Computed values

Q: What does TPSS give for 4H-Ge?
A: The calculated band gap is 0.00 eV.

Q: What does r2SCAN meta-GGA give for Pb2HgZnSe4 in Pm?
A: The conduction-band effective mass is 0.48 m0.